Simulation summary

initially bare Si(100), with buckled dimers (p(2×2)), after adding 10.2 Cl per nm², one impact of a neutral 25 eV Ar atom, incident along the normal, aimed at a point 0.1 Å from the highest Si atom, on a line that passes 1.85 Å from Cl 1.0 Å above the top and 0.10 Å from Si at the top, slab at 0 K by r2SCAN molecular dynamics (remark: not checked against measurements; one trajectory, not a mean) → rotational and vibrational kinetic energy of the SiCl2 ejected from the front (as it comes clear) 0.55 eV